When CoSi2 (space group Fm-3m) (fluorite-type structure, in biaxial tension in (100), equal strains in the plane, free along its normal) is calculated with r2SCAN, the average in-plane true stress at 12% biaxial strain is 24.7 GPa. When TiN (space group Fm-3m) (in biaxial tension in (100), equal strains in the plane, free along its normal) is calculated with RPBE (remark: past the first instability in r2SCAN), the average in-plane true stress at 18% biaxial strain is 34.0 GPa and the average in-plane true stress at 20% biaxial strain is 33.1 GPa. We ran RPBE on SiC (space group P6_3mc) (4H polytype, in biaxial tension in (10-10), equal strains in the plane, free along its normal) and found that its average in-plane true stress at 0.8% biaxial strain is 4.06 GPa, its average in-plane true stress at 2% biaxial strain is 9.71 GPa, its average in-plane true stress at 4% biaxial strain is 18.0 GPa, its average in-plane true stress at 6% biaxial strain is 24.9 GPa, its average in-plane true stress at 8% biaxial strain is 30.4 GPa and its average in-plane true stress at 10% biaxial strain is 34.8 GPa. We ran PBEsol on NiAl (space group Pm-3m) (in biaxial tension in (111), equal strains in the plane, free along its normal) (remark: past the first instability in r2SCAN) and found that its average in-plane true stress at 10% biaxial strain is 24.7 GPa, its average in-plane true stress at 12% biaxial strain is 26.9 GPa, its average in-plane true stress at 14% biaxial strain is 28.4 GPa, its average in-plane true stress at 16% biaxial strain is 29.3 GPa, its average in-plane true stress at 18% biaxial strain is 29.8 GPa and its average in-plane true stress at 20% biaxial strain is 29.7 GPa. We ran PBEsol on WSi2 (space group I4/mmm) (C11b structure, in biaxial tension in (001), equal strains in the plane, free along its normal) (remark: past the first instability in r2SCAN) and found that its average in-plane true stress at 14% biaxial strain is 38.5 GPa, its average in-plane true stress at 16% biaxial strain is 39.0 GPa and its average in-plane true stress at 18% biaxial strain is 38.2 GPa. When Ge (space group Fd-3m) (in biaxial tension in (110), equal strains in the plane, free along its normal) is calculated with r2SCAN, the average in-plane true stress at 12% biaxial strain is 11.6 GPa, the average in-plane true stress at 14% biaxial strain is 12.2 GPa, the average in-plane true stress at 16% biaxial strain is 12.3 GPa and the average in-plane true stress at 18% biaxial strain is 12.2 GPa. We ran RPBE on Rh (space group Fm-3m) (in biaxial tension in (110), equal strains in the plane, free along its normal) (remark: past the first instability in r2SCAN) and found that its average in-plane true stress at 10% biaxial strain is 29.6 GPa, its average in-plane true stress at 12% biaxial strain is 31.3 GPa, its average in-plane true stress at 14% biaxial strain is 32.0 GPa, its average in-plane true stress at 16% biaxial strain is 31.7 GPa and its average in-plane true stress at 18% biaxial strain is 30.7 GPa. We ran r2SCAN on Al2O3 (space group R-3c) (corundum-type structure, in biaxial tension in (0001), equal strains in the plane, free along its normal) and found that its average in-plane true stress at 12% biaxial strain is 48.2 GPa and its average in-plane true stress at 14% biaxial strain is 52.1 GPa.